Computed values

neutral Sn atom interacting with a neutral Hg atom in vacuum, lowest electronic state found, classical scattering, repulsive part of the potential, vs. center-of-mass energy
functional: scalar-relativistic PBE0
remark: not checked against measurements
σ_MT(E = 100 eV): 5.86 Å²
σ_MT(E = 300 eV): 3.87 Å²
σ_MT(E = 1000 eV): 2.23 Å²
σ_MT(E = 3000 eV): 1.25 Å²

an isolated pair of neutral Rh and Hg atoms, lowest electronic state found, classical scattering by the repulsive part of the potential, by centre-of-mass energy
functional: scalar-relativistic r2SCAN
remark: not checked against measurements
σ_MT(E = 100 eV): 5.53 Å²
σ_MT(E = 300 eV): 3.60 Å²
σ_MT(E = 1000 eV): 2.09 Å²
σ_MT(E = 3000 eV): 1.18 Å²

neutral Al atom interacting with a neutral V atom in vacuum, lowest electronic state found, classical scattering, repulsive part of the potential, vs. center-of-mass energy
functional: scalar-relativistic ωB97M-V
remark: not checked against measurements
σ_MT(E = 100 eV): 3.09 Å²
σ_MT(E = 300 eV): 1.75 Å²
σ_MT(E = 1000 eV): 0.772 Å²
σ_MT(E = 3000 eV): 0.347 Å²

neutral Cr atom interacting with a neutral Sr atom in vacuum, lowest electronic state found, classical scattering, repulsive part of the potential, vs. center-of-mass energy
functional: scalar-relativistic LDA
remark: not checked against measurements
σ_MT(E = 100 eV): 3.85 Å²
σ_MT(E = 300 eV): 2.41 Å²
σ_MT(E = 1000 eV): 1.30 Å²
σ_MT(E = 3000 eV): 0.649 Å²

an isolated pair of neutral O atoms, lowest electronic state found, classical scattering by the repulsive part of the potential, by centre-of-mass energy
functional: scalar-relativistic ωB97M-V
remark: not checked against measurements; the basis may hold a barely bound electron too tightly
σ_MT(E = 100 eV): 1.22 Å²
σ_MT(E = 300 eV): 0.696 Å²
σ_MT(E = 1000 eV): 0.295 Å²
σ_MT(E = 3000 eV): 0.101 Å²

neutral Li atom interacting with a neutral Ti atom in vacuum, lowest electronic state found, classical scattering, repulsive part of the potential, vs. center-of-mass energy
functional: scalar-relativistic r2SCAN
remark: not checked against measurements
σ_MT(E = 100 eV): 1.61 Å²
σ_MT(E = 300 eV): 0.752 Å²
σ_MT(E = 1000 eV): 0.294 Å²
σ_MT(E = 3000 eV): 0.103 Å²

neutral Al atom interacting with a neutral Pb atom in vacuum, lowest electronic state found, classical scattering, repulsive part of the potential, vs. center-of-mass energy
functional: scalar-relativistic MP2
remark: not checked against measurements
σ_MT(E = 100 eV): 4.20 Å²
σ_MT(E = 300 eV): 2.58 Å²

an isolated pair of neutral C and Rh atoms, lowest electronic state found, classical scattering by the repulsive part of the potential, by centre-of-mass energy
functional: scalar-relativistic CCSD(T)
remark: not checked against measurements
σ_MT(E = 100 eV): 2.28 Å²
σ_MT(E = 300 eV): 1.43 Å²
σ_MT(E = 1000 eV): 0.695 Å²
σ_MT(E = 3000 eV): 0.306 Å²